Simulation summary

| formula | symmetry | case | functional | substitution energy [eV] |
|---|---|---|---|---|
| Ca2Zn3InGa4 | C222 | Hf substituting for Ca, 1 in 6 | r²SCAN | 1.76 |